GeSb2Se2Te2 (space group R3m), Bi_Ge center, 1 out of 4 | rev-vdW-DF2 | substitution energy E_sub: 0.01 eV
Ge2SbAuTe5 (space group P3m1), I substituting for Te (next to 6 Ge), 1 in 20 | PBE | substitution energy E_sub: -0.17 eV
Mg4ZnO5 (space group C2/m), Cl substituting for O (next to 5 Mg and 1 Zn), 1 in 15 | SevenNet-l3i5+D3(BJ) (machine-learned potential) | substitution energy E_sub: 4.90 eV
Mn2AlB2 MAB phase, Br_B center, 1 out of 10 | PBE | substitution energy E_sub: 8.24 eV
Hf5ZrN6 (space group P2/m), As substituting for N (site 2 of 4), 1 in 12 | MACE-MPA-0 (machine-learned potential) | substitution energy E_sub: 4.63 eV
HfZrS3Se (space group P3m1), Bi substituting for Se, 1 in 4 | PBE+D3(BJ) | substitution energy E_sub: 2.40 eV
AlB₄N₄P (space group R3m, No. 160), Zn substitutional on B (site 4 of 4), on 1 of 16 sublattice sites | PET-OMAD-S (machine-learned potential) | substitution energy E_sub: 3.26 eV
Ge3N4 (space group I-43d), C_N center, 1 out of 16 | PBEsol | substitution energy E_sub: 2.45 eV
ScAuSi (space group P-6m2), In_Au center, 1 out of 8 | PBEsol | substitution energy E_sub: 1.99 eV
Al2SbAs (space group P-4m2), Ge_As center, 1 out of 8 | SevenNet-l3i5 (machine-learned potential) | substitution energy E_sub: 0.80 eV
Sc2In2GaN5 (space group Cm), O_N center (site 4 of 5), 1 out of 15 | SevenNet-0 (machine-learned potential) | substitution energy E_sub: -2.35 eV
YGe2NbO8 (space group I-4), Si_Ge center (site 1 of 2), 1 out of 4 | PET-OMat-S (machine-learned potential) | substitution energy E_sub: -2.83 eV
InGa2As3 (space group P21), Ge substituting for Ga (site 1 of 2), 1 in 8 | PET-OMat-S (machine-learned potential) | substitution energy E_sub: 0.93 eV
Ba3HfTi2O9 (space group Cmm2), F_O center (next to 2 Hf), 1 out of 18 | PBEsol | substitution energy E_sub: 0.40 eV
SbFeO3 (space group R3c), Zn substituting for Sb, 1 in 6 | PBEsol (remark: doubtful) | substitution energy E_sub: 0.32 eV
MnNiP (space group P-62m), As_P center (next to 6 Mn and 3 Ni), 1 out of 9 | r2SCAN+rVV10 (remark: doubtful: it includes the strain energy of another functional's geometry) | substitution energy E_sub: 0.91 eV
SnSi5C6 (space group P3m1), Sb_Sn center, 1 out of 4 | PET-OMAD-S (machine-learned potential) | substitution energy E_sub: 0.31 eV
Ge3Si (space group R-3m), B_Si center, 1 out of 8 | PW91 (remark: doubtful: it includes the strain energy of another functional's geometry) | substitution energy E_sub: 0.95 eV
Sc3Zn2InO8 (space group Cm), Ti_Sc center (site 3 of 3), 1 out of 6 | PBEsol | substitution energy E_sub: 1.38 eV
Li2NbBiO6 (space group R-3), Sn_Bi center, 1 out of 4 | MACE-MPA-0 (machine-learned potential) | substitution energy E_sub: -1.41 eV
Ga2AlP2Sb (space group Imm2), Pb_Ga center (next to 2 P and 2 Sb), 1-in-10 doping, with -2.25% equibiaxial strain parallel to (001), a {001} plane of the underlying tetragonal lattice | r2SCAN (remark: doubtful: it includes the strain energy of another functional's geometry) | substitution energy E_sub: 2.15 eV
Nb4VSe8 (space group P63/mmc), I_Se center (3-fold site), 1 out of 16 | PBEsol | substitution energy E_sub: 0.47 eV
cubic GaN, Se_N center, 1 out of 16 | LDA (remark: doubtful) | substitution energy E_sub: 3.06 eV
In2Al2P3As (space group Pmm2), Cd_Al center (next to 4 P), 1 out of 8 | PET-MAD-S 1.6 (machine-learned potential) | substitution energy E_sub: 1.23 eV
MoNiP (space group P-62m), S_P center (3-fold site), 1 out of 9 | PET-OMAD-S (machine-learned potential) | substitution energy E_sub: 1.31 eV
SiGe2N4 (space group P1), In_Ge center (site 6 of 8), 1 out of 8 | PBEsol (remark: doubtful) | substitution energy E_sub: 3.04 eV
C15 YIr2, Cu_Ir center, 1 out of 16 | PET-OMat-S (machine-learned potential) | substitution energy E_sub: 0.69 eV
Li4RhH4 (space group I4/m), N substituting for H, 1 in 16 | r2SCAN (remark: doubtful: it includes the strain energy of another functional's geometry) | substitution energy E_sub: 0.01 eV
ZrMoS3Te (space group P3m1), Hf_Zr center, 1 out of 4 | PBE+D3(BJ) | substitution energy E_sub: 0.08 eV
InGaP2 (space group R3m), Pb_In center (site 1 of 2), 1 out of 8 | PW91 (remark: doubtful: it includes the strain energy of another functional's geometry) | substitution energy E_sub: 1.52 eV
Nb3HfO8 (space group Immm), N_O center (site 3 of 5), 1 out of 16 | r2SCAN | substitution energy E_sub: 2.78 eV
Pb2ZrTiO6 (space group P4mm), N substituting for O (next to 1 Zr), 1 in 24 | PBE | substitution energy E_sub: 5.23 eV